Calculated properties

| Compound | Symmetry | Functional | Theoretical energy gap [eV] |
|---|---|---|---|
| ordered BeTe0.5Se0.5 | I-42d | DD-RSH-CAM with spin-orbit coupling | 3.05 |